First-principles data

formula; symmetry; observed; functional; result
Ta3W; Immm; -; revTPSS; "calculated density 17.67 g/cm^3; DOS(E_F) 0.89 per eV per atom"
Pr6SiN4; Cmcm; -; r²SCAN; "calculated density 6.79 g/cm^3; ΔE vs. competing phases 9 meV/atom; DOS(E_F) 0.33 per eV per atom"
SZO; Cmcm; SrZrO3 (Pnma): density = 5.48 g/cm³; r²SCAN+rVV10; "calculated density 5.46 g/cm^3; ΔE vs. competing phases 7 meV/atom; energy of cohesion 6.94 eV per atom"
CsHf2Cl9; P2/c; -; r²SCAN+rVV10; "calculated density 3.95 g/cm^3; ΔE vs. competing phases -3 meV/atom; energy of cohesion 4.43 eV per atom"